First-principles data

rhombohedral Cs₄CdNi₃F₁₂ (#166) by LAK → net magnetic moment 0.3 μB per atom